Computed values

According to r²SCAN, hcp Pd in P6₃/mmc has a nearest neighbours (Pd–Pd) of 2.75 Å. According to r2SCAN+U, Sr3Cr2O8 in P-1 has a nearest neighbours (Cr–O) of 1.68 Å and a nearest neighbours (Sr–O) of 2.41 Å. At the r2SCAN+rVV10 level, Cl₂I₂Rb₂Sr in I4/mmm shows a nearest neighbours (Sr–Cl) of 2.78 Å, a nearest neighbours (Sr–I) of 3.22 Å and a nearest neighbours (Rb–I) of 3.61 Å. According to r2SCAN+U, FeMnNa₂O₄ in P2/m has a nearest neighbours (Mn–O) of 1.92 Å, a nearest neighbours (Fe–O) of 1.98 Å and a nearest neighbours (Na–O) of 2.32 Å.